First-principles data

## LuMoO4Br in P-1, +1.6% uniaxial strain along [001], other dimensions held
PBEsol results
remark: without LO-TO splitting
top zone-centre optical mode: 938 cm^-1

## Cd₂InBiO₆ in #146
vdW-DF-cx results
remark: without LO-TO splitting
top zone-centre optical mode: 565 cm^-1